{"formula": "interstitial H near the interface of SiO2 on Si(111)", "case": "2.0 Å into the amorphous SiO2 from interface 1, bonded to 1 O at charge +1, bonded to 1 Si at charge -1", "xc": "HISS", "remark": "one site in one model; its rebonding leaves an atom further out short of a bond; the defect moves or rebonds away from this site; its depth differs with its charge; the same calculation in HSE06 missed its lab check", "effective correlation energy U_eff at charge state 0 [eV]": 0.43}
{"formula": "near-interface Ga vacancy, SiO2 on the polar faces of GaN", "case": "GaN (0001) Ga-face against SiO2, interface 1, 3.3 Å into GaN, site bonded to 4 N", "xc": "HSE06 hybrid DFT", "remark": "one site in one model; the defect moves or rebonds away from this site; not converged with the cell's size; this method missed its lab check", "effective correlation energy U_eff at charge state +3 [eV]": 0.99}
{"formula": "Si on C's site near the interface of SiO2 on 4H-SiC(1-100)", "case": "1.0 Å into the 4H-SiC from interface 2, at a site bonded to 4 Si", "xc": "r2SCAN meta-GGA", "remark": "one site in one model; its rebonding leaves an atom further out short of a bond; the same calculation in HSE06 missed its lab check", "effective correlation energy U_eff at charge state +1 [eV]": 0.66}
{"formula": "a Ga vacancy near the interface of pseudomorphic Al0.25Ga0.75N on GaN(0001)", "case": "6.1 Å into the Al0.25Ga0.75N from interface 2, the N face, (000-1), of GaN against Al0.25Ga0.75N, at a site bonded to 4 N", "xc": "TASK", "remark": "one site in one model; the defect moves or rebonds away from this site; includes a wider rearrangement of the stack; a broken-symmetry spin state; the same calculation in HSE06 missed its lab check", "effective correlation energy U_eff at charge state +1 [eV]": 0.33}
{"formula": "(O2)_i in amorphous In–Ga–Zn–O (In:Ga:Zn = 1:4:1)", "case": "at the edge of a void, where it stays an S = 1 O2 molecule at net charge 0, one O with no metal neighbor and the other attached to In at 2.50 Å", "xc": "r2SCAN meta-GGA", "remark": "a learned potential made the glass; not checked against measurements, and a related check on crystals missed; one site in one model", "effective correlation energy U_eff [eV]": 0.19}
{"formula": "V_Ga near the interface of pseudomorphic Al0.5Ga0.5N on GaN(0001)", "case": "depth 4.1 Å in Al0.5Ga0.5N from interface 1, GaN Ga-face (0001) contacting Al0.5Ga0.5N, bonded to 4 N", "xc": "HSE06 hybrid DFT", "remark": "one site in one model; a broken-symmetry spin state; this method missed its lab check", "effective correlation energy U_eff at charge state 0 [eV]": 0.72}
{"formula": "As vacancy near the heterointerface of In0.5Ga0.5As grown pseudomorphically on InP(001)", "case": "9.6 Å deep in In0.5Ga0.5As from interface 2, site coordinated by 2 Ga and 2 In", "xc": "HISS", "remark": "one site in one model; not converged with the cell's size; the same calculation in HSE06 missed its lab check", "effective correlation energy U_eff at charge state 0 [eV]": -0.04, "effective correlation energy U_eff at charge state -1 [eV]": 0.45}
{"formula": "near-interface oxygen vacancy in the HfO2/Ga-terminated GaAs(001) stack", "case": "0.4 Å into the amorphous HfO2 from interface 2, the lower cation-terminated (001) face of GaAs against HfO2, at a site bonded to 2 Ga + 1 Hf", "xc": "r2SCAN meta-GGA", "remark": "one site in one model; the same calculation in HSE06 missed its lab check", "effective correlation energy U_eff at charge state 0 [eV]": 1.88, "effective correlation energy U_eff at charge state -1 [eV]": -0.08}
{"formula": "interstitial O near the interface of SiO2 on Si3N4", "case": "1.4 Å into the amorphous Si3N4 from interface 2, bonded to 2 Si at charge +2, bonded to 2 Si at charge -2", "xc": "TASK", "remark": "one site in one model; includes a wider rearrangement of the stack; the defect moves or rebonds away from this site; not converged with the cell's size; its depth differs with its charge; the same calculation in HSE06 missed its lab check", "effective correlation energy U_eff at charge state +1 [eV]": 0.86}
{"formula": "interstitial O near the Al2O3/Al0.25Ga0.75N(0001) interface", "case": "0.9 Å into the amorphous Al2O3 from interface 1, the Ga face, (0001), of Al0.25Ga0.75N against Al2O3, bonded to 3 Al at charge +1, bonded to 3 Al at charge -2", "xc": "r2SCAN meta-GGA", "remark": "one site in one model; the defect moves or rebonds away from this site; the same calculation in HSE06 missed its lab check", "effective correlation energy U_eff at charge state -1 [eV]": -0.15}
{"formula": "interstitial Si near the interface of Si4O5N2 on Si(001)", "case": "1.6 Å into Si from interface 1, 5 Si bonds at q = +2, 4 Si bonds at q = -1", "xc": "HSE06 hybrid DFT", "remark": "one site in one model; the defect moves or rebonds away from this site; its depth differs with its charge; this method missed its lab check", "effective correlation energy U_eff at charge state +1 [eV]": 0.30}
{"formula": "V_Si near the SiO2/Si0.5Ge0.5(001) interface (Si0.5Ge0.5 pseudomorphic to Si)", "case": "0.9 Å into the Si0.5Ge0.5 from interface 1, at a site bonded to 1 Ge + 2 O + 1 Si", "xc": "HISS", "remark": "one site in one model; the defect moves or rebonds away from this site; not converged with the cell's size; the same calculation in HSE06 missed its lab check", "effective correlation energy U_eff at charge state -1 [eV]": 1.43}
{"formula": "O_i near the a-HfO2/a-InGaZn4O7 interface", "case": "0.1 Å deep into amorphous InGaZn4O7 (interface 2), Q = +2 bonded to 2 O, Q = -2 bonded to 1 Ga + 1 Hf + 1 Zn", "xc": "HSE06 hybrid DFT", "remark": "one site in one model; not converged with the cell's size; this method missed its lab check", "effective correlation energy U_eff at charge state -1 [eV]": -1.12}
{"formula": "O_i near the a-HfO2/a-InGa3Zn2O8 interface", "case": "5.9 Å into the amorphous InGa3Zn2O8 from interface 1, bonded to 1 Ga + 1 O + 1 Zn at charge 0, bonded to 3 Ga at charge -2", "xc": "TASK", "remark": "one site in one model; includes a wider rearrangement of the stack; the defect moves or rebonds away from this site; not converged with the cell's size; its depth differs with its charge; the same calculation in HSE06 missed its lab check", "effective correlation energy U_eff at charge state -1 [eV]": -0.52}
{"formula": "interstitial H near the interface of GeO2 on Ge(111)", "case": "6.2 Å into the Ge from interface 1, bonded to 2 Ge at charge +1, bonded to 1 Ge at charge -1", "xc": "HSE06 hybrid DFT", "remark": "one site in one model; this method missed its lab check", "effective correlation energy U_eff at charge state 0 [eV]": -0.38}
{"formula": "nitrogen vacancy near the interface of (1-100)-oriented GaN with Si3N4", "case": "d = 1.3 Å from interface 2 into a-Si3N4, local coordination 3 × Si", "xc": "TASK", "remark": "one site in one model; not converged with the cell's size; the same calculation in HSE06 missed its lab check", "effective correlation energy U_eff at charge state 0 [eV]": -0.69}
{"formula": "interstitial O near the interface of Al2O3 on GaN(0001)", "case": "0.0 Å into the GaN from interface 2, the N face, (000-1), of GaN against Al2O3, bonded to 3 Ga at charge +2, bonded to 3 Al at charge -2", "xc": "r2SCAN meta-GGA", "remark": "one site in one model; includes a wider rearrangement of the stack; the defect moves or rebonds away from this site; its depth differs with its charge; the same calculation in HSE06 missed its lab check", "effective correlation energy U_eff at charge state +1 [eV]": -0.76}
{"formula": "H_i near the a-Al2O3/a-SiO2 interface", "case": "distance to interface 1 = 4.7 Å, in a-SiO2, CN(O) = 1 at q = +1, CN(Si) = 1 at q = -1", "xc": "r2SCAN meta-GGA", "remark": "one site in one model; includes a wider rearrangement of the stack; the H stays a proton, with its electrons on the stack's own atoms; not converged with the cell's size; the same calculation in HSE06 missed its lab check", "effective correlation energy U_eff at charge state 0 [eV]": -1.06}
{"formula": "indium on the hafnium site near the interface of a-HfO2 on a-In2O3", "case": "d = 1.3 Å from interface 1 into a-HfO2, local coordination 6 × O", "xc": "HISS", "remark": "one site in one model; involves a charge at which the stack's own anions bond to each other; not converged with the cell's size; the same calculation in HSE06 missed its lab check", "effective correlation energy U_eff at charge state 0 [eV]": -1.10}
{"formula": "near-interface Ga vacancy, SiO2 on the polar faces of Al0.25Ga0.75N", "case": "site 3.2 Å inside Al0.25Ga0.75N from interface 1, where the metal face (0001) of Al0.25Ga0.75N meets SiO2, with 4 N nearest neighbours", "xc": "r2SCAN meta-GGA", "remark": "one site in one model; a broken-symmetry spin state; the same calculation in HSE06 missed its lab check", "effective correlation energy U_eff at charge state 0 [eV]": 0.79}
{"formula": "interstitial H near the interface of Al2SiO5 on GaN(0001)", "case": "5.0 Å into the amorphous Al2SiO5 from interface 1, the Ga face, (0001), of GaN against Al2SiO5, bonded to 1 O at charge +1, bonded to 1 Si at charge -1", "xc": "r2SCAN meta-GGA", "remark": "one site in one model; the H stays a proton, with its electrons on the stack's own atoms; the same calculation in HSE06 missed its lab check", "effective correlation energy U_eff at charge state 0 [eV]": -4.00}
{"formula": "near-interface O vacancy in a-SiO2/β-Ga2O3(-201)", "case": "1.0 Å into the β-Ga2O3 layer from interface 1, site with 3 gallium neighbours", "xc": "HISS", "remark": "one site in one model; the same calculation in HSE06 missed its lab check", "effective correlation energy U_eff at charge state +1 [eV]": -0.32}
{"formula": "interstitial hydrogen close to the interface of o-HfO2(100) with amorphous SiO2", "case": "4.0 Å into orthorhombic HfO2 from interface 2, bonded to 1 O in charge state +1 and to 3 Hf in charge state -2", "xc": "HSE06 hybrid DFT", "remark": "one site in one model; the H stays a proton, with its electrons on the stack's own atoms; this method missed its lab check", "effective correlation energy U_eff at charge state 0 [eV]": -2.87}
{"formula": "zinc on the aluminum site near the interface of a-Al2O3 on a-InGa3Zn2O8", "case": "d = 0.7 Å from interface 1 into a-Al2O3, local coordination 6 × O", "xc": "HISS", "remark": "one site in one model; involves a charge at which the stack's own anions bond to each other; not converged with the cell's size; the same calculation in HSE06 missed its lab check", "effective correlation energy U_eff at charge state 0 [eV]": -0.06}